a Cu1 La4 Zn1(110) slab [#123] (10.5-Å-thick slab) was studied in r²SCAN, where its average nearest-neighbour interatomic distance equals 3.074 Å, its vertical distance between the film's topmost and bottommost nuclei equals 8.008 Å and its closest atom–atom distance equals 2.964 Å.

Bi_Ti in S3 Ti1 [#11] (1/8 substitution) was studied in r2SCAN+D3(BJ) (remark: doubtful), where its net spin magnetic moment per cell equals 1 μ_B.

a Fe3 Ta2 V1(10-10) slab [#194] (12.6-Å-thick slab) was studied in PBEsol, where its E_vac − EF equals 4.40 eV.

Within LDA, an O4 Sc1 Ta1(100) slab [#31] (7.8-Å-thick slab) (remark: doubtful: it includes the strain energy of another functional's geometry) is found to have a specific surface energy of 0.67 J m⁻².

Nb1 S10 Sn2 Ti2 [#12] was studied in MACE-MPA-0 (machine-learned potential) (remark: doubtful: it includes the strain energy of another functional's geometry), where its E_form equals -0.81 eV/atom.

Within PET-OMat-S (machine-learned potential), Co1 Fe2 [#164] is found to have an isotropic shear modulus μ (Hill approximation) of 86.94 GPa, an E_Hill of 223.2 GPa, an elastic stiffness c11 of 305.2 GPa, an elastic stiffness c12 of 112.5 GPa, an elastic stiffness c13 of 99.31 GPa and an elastic stiffness c33 of 314.3 GPa.

Fe2 Si1 [#164] was studied in PBEsol+DMFT, where its maximum dynamically screened moment of a d shell in the paramagnetic state equals 2.298 μ_B and its largest equal-time local magnetic moment of any d shell equals 2.572 μ_B.

Within vdW-DF2, Al_V in K2NiF4-type Sr2VO4 (1/5 substitution) is found to have a density of states within about 0.4 eV of the Fermi energy of 0.234 states/eV per atom, a spin polarisation near the Fermi level of 68.77 %, a net spin magnetic moment per cell of 2.712 μ_B and a highest spin moment of any atom of 0.623 μ_B.